First-principles data

At the r2SCAN ΔSCF on r2SCAN+rVV10 geometries level, a C atom (bonded to 3 H and S) of intact adsorbed MeSH on clean Ir(111) surface (adsorbed at a surface density of 0.98 × 10¹⁴ per cm²) (remark: its lab check passed, but had no case like this) shows a core-level C 1s binding energy (from the Fermi level, calibrated to one measured line) of 284.82 eV.
At the r2SCAN ΔSCF on r2SCAN+rVV10 geometries level, a C atom (in C3H9Si; bonded to 3 H and Si; one of 3 alike) of reacted SiMe3Cl (split into C3H9Si (on O) and Cl (on Zr)) on hydroxylated (-111) surface of monoclinic ZrO2 with 4.5 bridging OH groups per nm² (adsorbed at a surface density of 0.75 × 10¹⁴ per cm²) (remark: its lab check passed, but had no case like this; other products may be lower) shows a core-level C 1s binding energy (from the vacuum level of the adsorbate-free surface, calibrated to one measured line) of 289.11 eV.
According to PBEsol ΔSCF on r2SCAN+rVV10 geometries, a C atom (bonded to 3 H and Al; one of 3 alike) of intact adsorbed AlMe3 on (101)-oriented α-cristobalite SiO2 with surface concentrations of 2.4 × 10¹⁴ OSi(CH3)3/cm² and 2.4 × 10¹⁴ OH/cm² (adsorbed at a surface density of 0.61 × 10¹⁴ per cm²) (remark: its lab check passed, but had no case like this; one of several forms of this termination) has a core-level C 1s binding energy (from the vacuum level of the adsorbate-free surface, calibrated to one measured line) of 287.74 eV.
At the r2SCAN ΔSCF on r2SCAN+rVV10 geometries level, a C atom (in C5H13O2Si; bonded to 2 H, C and Si) of the adsorbed product of the step Si-H* + Si(nPr)(OMe)3 → Si-Si(nPr)(OMe)2* + MeOH on Si(100)-(2×1), with one H on each dimer atom (coverage 0.85 per nm²) (remark: its lab check passed, but had no case like this; the product may have lower forms) shows a core-level C 1s binding energy (from the vacuum level of the adsorbate-free surface, calibrated to one measured line) of 288.84 eV.
At the r2SCAN ΔSCF on r2SCAN+rVV10 geometries level, a C atom (bonded to 3 H and Ga; C-Ga 2.03 Å) of intact adsorbed GaMe3 on 0.25 ML O(hcp)/Ru(0001)-(2×2) (adsorbed at a surface density of 0.99 × 10¹⁴ per cm²) (remark: its lab check passed, but had no case like this; at best metastable, as a reacted form is lower) shows a core-level C 1s binding energy (from the Fermi level, calibrated to one measured line) of 282.79 eV.
At the PBEsol ΔSCF on r2SCAN+rVV10 geometries level, a C atom (bonded to 3 H and O; one of 4 alike) of intact adsorbed Hf(OMe)4 on bare W(110) (coverage 0.88 per nm²) (remark: its lab check passed, but had no case like this) shows a core-level C 1s binding energy (from the Fermi level, calibrated to one measured line) of 285.99 eV.
According to HSE06 ΔSCF on r2SCAN+rVV10 geometries, a C atom (in C8H24N4Ta; bonded to 3 H and N; one of 8 alike) of the adsorbed product of the step Ta(NMe2)5 → Ta(NMe2)4* + NMe2* on clean surface of InGaZnO4 in the amorphous phase (adsorbed at a surface density of 0.86 × 10¹⁴ per cm²) (remark: its lab check passed, but had no case like this; one small patch, and a learned potential made the glass; the product may have lower forms) has a core-level C 1s binding energy (from the vacuum level of the adsorbate-free surface, calibrated to one measured line) of 291.22 eV.
At the r2SCAN ΔSCF on r2SCAN+rVV10 geometries level, a C atom (bonded to H and 2 C) of intact adsorbed acetylacetone (enol) on amorphous Al2O3 with 7.2 F per nm² (coverage 0.90 per nm²) (remark: its lab check passed, but had no case like this; one small patch, and a learned potential made the glass; the surface is metastable, as it has a lower form) shows a core-level C 1s binding energy (from the vacuum level of the adsorbate-free surface, calibrated to one measured line) of 291.15 eV.
At the r2SCAN ΔSCF on r2SCAN+rVV10 geometries level, a C atom (bonded to O and 2 C) of intact adsorbed hexafluoroacetylacetone (enol) on clean monoclinic HfO2(-111) surface (adsorbed at a surface density of 0.76 × 10¹⁴ per cm²) (remark: its lab check passed, but had no case like this; at best metastable, as a reacted form is lower) shows a core-level C 1s binding energy (from the vacuum level of the adsorbate-free surface, calibrated to one measured line) of 292.25 eV.
According to r2SCAN ΔSCF on r2SCAN+rVV10 geometries, a C atom (bonded to 3 H and C; the higher in binding energy of 2 such; one of 2 alike) of gaseous bis(1-dimethylamino-2-methyl-2-propoxo)germanium (Ge(dmamp)2) (gas phase, single molecule) has a core-level C 1s binding energy (from the vacuum level, calibrated to one measured line) of 289.90 eV, a core-level C 1s binding-energy shift (relative to C bonded to 4 H in gaseous CH4) of -0.94 eV, an initial-state part of the C 1s shift (relative to C bonded to 4 H in gaseous CH4) of 0.01 eV and a final-state (screening) part of the C 1s shift (relative to C bonded to 4 H in gaseous CH4) of -0.95 eV.
At the PBEsol ΔSCF on r2SCAN+rVV10 geometries level, a C atom (bonded to H, N and C; one of 2 alike) of gaseous pyridine (isolated molecule) shows a core-level C 1s binding energy (from the vacuum level, calibrated to one measured line) of 291.39 eV and a core-level C 1s binding-energy shift (relative to C bonded to 4 H in gaseous CH4) of 0.55 eV.
According to RPBE ΔSCF on r2SCAN+rVV10 geometries, a C atom (in C3H7ClSi; bonded to 3 H and C) of reacted Si(nPr)Cl3 (split into C3H7ClSi (on Co) and 2 × Cl (on Co)) on bare Co(0001) (coverage 1.19 per nm²) (remark: its lab check passed, but had no case like this; other products may be lower; the hole is probably overscreened in this small cell; a charge-transfer final state, so the main line may lie higher) has a core-level C 1s binding energy (from the Fermi level, calibrated to one measured line) of 285.28 eV.
At the r2SCAN ΔSCF on r2SCAN+rVV10 geometries level, a C atom (bonded to H and 2 C, and to Si of the surface) of intact adsorbed acetylacetone (enol) on clean β-Si3N4(0001) surface (adsorbed at a surface density of 0.67 × 10¹⁴ per cm²) (remark: its lab check passed, but had no case like this; the surface is metastable, as it has a lower form; at best metastable, as a reacted form is lower) shows a core-level C 1s binding energy (from the vacuum level of the adsorbate-free surface, calibrated to one measured line) of 290.92 eV.
At the RPBE ΔSCF on r2SCAN+rVV10 geometries level, a C atom (in C2H5Zn; bonded to 2 H, C and Zn) of reacted ZnEt2 (split into C2H5Zn (on Al) and C2H5 (on Al)) on bare Al(111) (coverage 0.91 per nm²) (remark: its lab check passed, but had no case like this; other products may be lower) shows a core-level C 1s binding energy (from the Fermi level, calibrated to one measured line) of 283.42 eV.
According to RPBE ΔSCF on r2SCAN+rVV10 geometries, a C atom (bonded to 3 F, and to Cu of the surface) of intact adsorbed CF3 on bare Cu(111) (coverage 1.14 per nm²) (remark: its lab check passed, but had no case like this) has a core-level C 1s binding energy (from the Fermi level, calibrated to one measured line) of 288.93 eV.
At the r2SCAN ΔSCF on r2SCAN+rVV10 geometries level, a C atom (in C8H10O2Ru; bonded to O and Ru, and to 3 Mo of the surface) of reacted tricarbonyl(2,3-dimethylbutadiene)ruthenium (split into C8H10O2Ru (on Mo and O) and CO (on Mo)) on Mo(110) slab with a p(2×1) array of O adatoms in threefold-coordinated hollows (½ monolayer) (adsorbed at a surface density of 0.89 × 10¹⁴ per cm²) (remark: its lab check passed, but had no case like this; other products may be lower) shows a core-level C 1s binding energy (from the Fermi level, calibrated to one measured line) of 284.97 eV.
At the PBEsol ΔSCF on r2SCAN+rVV10 geometries level, a C atom (in CH3; bonded to 3 H, and to Si of the surface) of reacted AlMe2(OiPr) (split into C4H10AlO (on Co and Si) and CH3 (on Si)) on bare CoSi2(111), ending in a Si-Co-Si trilayer (coverage 0.91 per nm²) (remark: its lab check passed, but had no case like this; other products may be lower) shows a core-level C 1s binding energy (from the Fermi level, calibrated to one measured line) of 283.51 eV.
At the PBEsol ΔSCF on r2SCAN+rVV10 geometries level, a C atom (in C4H12HfN2; bonded to 3 H and N; C-N 1.46 Å) of the adsorbed product of the step Hf(NMe2)3* → Hf(NMe2)2* + NMe2* (earlier: Hf(NMe2)4 dissociates at its bond to NMe2) on bare wurtzite ZnO(10-10) (coverage 0.75 per nm²) (remark: its lab check passed, but had no case like this; the product may have lower forms) shows a core-level C 1s binding energy (from the vacuum level of the adsorbate-free surface, calibrated to one measured line) of 291.04 eV.
According to PBEsol ΔSCF on r2SCAN+rVV10 geometries, a C atom (in C2H5O; bonded to 2 H, O and C) of reacted EtOH (split into C2H5O (on Ga) and H (on N)) on clean (10-10)-oriented GaN surface (adsorbed at a surface density of 1.01 × 10¹⁴ per cm²) (remark: its lab check passed, but had no case like this; other products may be lower) has a core-level C 1s binding energy (from the vacuum level of the adsorbate-free surface, calibrated to one measured line) of 290.55 eV.
At the HSE06 ΔSCF on r2SCAN+rVV10 geometries level, a C atom (in C2H5O; bonded to 3 H and C) of reacted EtOH (split into C2H5O (on Al) and H (on N)) on clean (10-10)-oriented AlN surface (adsorbed at a surface density of 1.08 × 10¹⁴ per cm²) (remark: its lab check passed, but had no case like this; other products may be lower) shows a core-level C 1s binding energy (from the vacuum level of the adsorbate-free surface, calibrated to one measured line) of 289.75 eV.
At the PBEsol ΔSCF on r2SCAN+rVV10 geometries level, a C atom (in C4O4W; bonded to O and W; one of 3 alike) of reacted W(CO)6 (split into C4O4W (on Rh) and 2 × CO (on Rh)) on clean Rh(111) surface (adsorbed at a surface density of 1.01 × 10¹⁴ per cm²) (remark: its lab check passed, but had no case like this; other products may be lower) shows a core-level C 1s binding energy (from the Fermi level, calibrated to one measured line) of 285.43 eV.
According to PBEsol ΔSCF on r2SCAN+rVV10 geometries, a C atom (bonded to H, 2 C and Co; one of 2 alike) of intact adsorbed CoCp(CO)2 on pristine (010) facet of Pnma NiSi (smallest lattice constant b) (adsorbed at a surface density of 0.89 × 10¹⁴ per cm²) (remark: its lab check passed, but had no case like this; the thin slab distorts; the surface is metastable, as it has a lower form; partly dissociated, with a bond stretched by over 18%; a bond of the surface opens) has a core-level C 1s binding energy (from the Fermi level, calibrated to one measured line) of 284.18 eV.
At the RPBE ΔSCF on r2SCAN+rVV10 geometries level, a C atom (bonded to 2 H and C) of gaseous isobutene (gas phase, single molecule) shows a core-level C 1s binding energy (from the vacuum level, calibrated to one measured line) of 289.74 eV and a core-level C 1s binding-energy shift (relative to C bonded to 4 H in gaseous CH4) of -1.10 eV.
According to PBEsol ΔSCF on r2SCAN+rVV10 geometries, a C atom (bonded to 3 F and C) of intact adsorbed CF3COOH on clean (110)-oriented RuAl surface (adsorbed at a surface density of 1.00 × 10¹⁴ per cm²) (remark: its lab check passed, but had no case like this) has a core-level C 1s binding energy (from the Fermi level, calibrated to one measured line) of 291.54 eV.